CaAu$_2$GaGe in P4/nmm, (100) facet, 8.6 Å film; r²SCAN; E$_{vac}$ − E$_F$: 3.92 eV
Y$_6$BS$_5$ in C2/m, (100) facet, 9.4 Å film; HISS; E$_{vac}$ − E$_F$: 3.32 eV
MoPd5 in Cmmm, (010) surface, 11.6 Å film; r²SCAN; E$_{vac}$ − E$_F$: 4.54 eV
Mg$_6$AuBi$_2$ in P-62m, (10-10) facet, 6.6 Å film; r²SCAN; E$_{vac}$ − E$_F$: 3.92 eV
ordered HfS$_{1.6}$Se$_{0.4}$, neutral point defect V$_{Hf}$ (next to 4 S and 2 Se) in a sheet, 30-atom cell; PBEsol (remark: doubtful: the cell, or its vacuum, may be too small for this result); E$_{vac}$ − E$_F$: 6.35 eV
Pt$_2$ZnGa$_2$, (100)-cut slab, about 14 Å thick (on the ordered crystal's own axes), with Al for the outermost Ga; r²SCAN; E$_{vac}$ − E$_F$: 4.80 eV
Y$_2$PtAs$_2$ in P6$_3$mc, (10-10) facet, 14.7 Å film; r²SCAN; E$_{vac}$ − E$_F$: 3.35 eV
TaVB4 in P6/mmm, (11-20) surface, 6.1 Å film; HSE12s; E$_{vac}$ − E$_F$: 5.08 eV
TiAg, (101)-cut slab, about 14 Å thick, with Cd for the outermost Ag; PBEsol; E$_{vac}$ − E$_F$: 4.19 eV
Sr$_2$Cu in I4/mcm, (101) facet, 5.1 Å film; r²SCAN; E$_{vac}$ − E$_F$: 2.43 eV
Zr3O2 in R-3c, (10-11) surface, 9.2 Å film; r²SCAN; E$_{vac}$ − E$_F$: 2.91 eV
beta-Mn-type Mo$_3$Al$_2$C, (001) facet, 6.8 Å film; r²SCAN+SOC; E$_{vac}$ − E$_F$: 4.31 eV